Computed values

[HSE12s] Sc2Ni2Si [Immm], -2.25% biaxial strain in the (001) plane: cell volume per atom = 15 Å^3/atom
[DFT-LDA] Rb2PdSeS [C2/m]: cell volume per atom = 26 Å^3/atom